Calculated properties

formula & system & theory & remark & result \\
\hline
amorphous In-Ga-O with In:Ga = 1:1 & O atom (bonded to 2 In and 1 Ga; 3.33 Å from the defect) at an O vacancy holding two H (charge +2; as one H on metal and a hydroxyl; the missing O was bonded to 3 In and 1 Ga; nearest metals In at 2.0 Å, In at 2.2 Å, Ga at 2.4 Å, In at 2.8 Å and In at 3.8 Å) & r²SCAN & such values missed their lab check; a learned potential made the glass & quadrupole coupling C_Q of ¹⁷O 4.80 MHz; field-gradient asymmetry η 0.07 \\
In-Ga-Zn oxide (amorphous, 5:1:6 metal atomic ratio) & O atom (bonded to 4 Zn; 3.93 Å from the defect) at interstitial H (charge -1; as H on metal; nearest metals In at 1.8 Å, Ga at 2.2 Å, Zn at 2.6 Å, Zn at 2.7 Å and Ga at 2.9 Å) & LAK on r2SCAN geometries & such values missed their lab check; a learned potential made the glass; usually not the lowest form at this charge & quadrupole coupling C_Q of ¹⁷O 2.51 MHz \\